DFT results

| formula | symmetry | functional | result |
|---|---|---|---|
| Ba3Ga4Al2 | C2/m | r2SCAN | Fermi-level DOS projected onto Ba 5d orbitals (per eV per Ba atom) 0.56; Fermi-level DOS projected onto Ga 4s orbitals (per eV per Ga atom) 0.019; Fermi-level DOS projected onto Ga 4p orbitals (per eV per Ga atom) 0.41; Fermi-level DOS projected onto Al 3p orbitals (per eV per Al atom) 0.33 |
| MgVRh2 | Fm-3m | r2SCAN | mean Bader atomic volume of magnesium 4.8 Å3; mean Bader atomic volume of vanadium 10.2 Å3; mean Bader atomic volume of rhodium 20.6 Å3 |
| C6H4ClCu2N5 | Cc | r2SCAN+rVV10 | CBM effective mass 3.20 m_0 |
| C18H14N2O3 | P-1 | r2SCAN+rVV10 | mean Bader charge on carbon atoms 0.21 e; mean Bader charge on hydrogen atoms 0.10 e; mean Bader charge on oxygen atoms -1.22 e; mean Bader charge on nitrogen atoms -0.82 e |